Calculations on HB3O5 (P21) with r²SCAN yield a modulus of rigidity of 140 GPa and a modulus of elasticity in tension of 326 GPa.

Calculations on orthorhombic Fe10Ge2Y (Immm) with r²SCAN yield a modulus of rigidity of 75 GPa and a modulus of elasticity in tension of 190 GPa.

With r²SCAN, we obtain for orthorhombic B12Co2Cr2LiV2 (Immm) a modulus of rigidity of 216 GPa and a modulus of elasticity in tension of 503 GPa.

With r²SCAN, we obtain for TiW3N4 (C2) a modulus of rigidity of 228 GPa and a modulus of elasticity in tension of 569 GPa.

With r²SCAN, we obtain for rhombohedral ordered Mg0.25Zn0.75S (R-3) a modulus of rigidity of 35 GPa and a modulus of elasticity in tension of 91 GPa.

Calculations on rocksalt germanium monoselenide (Fm-3m) with r2SCAN+rVV10 yield a modulus of rigidity of 51 GPa and a modulus of elasticity in tension of 122 GPa.

With r2SCAN+rVV10, we obtain for orthorhombic Fe2RbS3 (Cmcm) a modulus of rigidity of 15 GPa and a modulus of elasticity in tension of 36 GPa.

Calculations on tetragonal AlB2Rh5Sc2 (P4/mbm) with r²SCAN yield a modulus of rigidity of 108 GPa and a modulus of elasticity in tension of 277 GPa.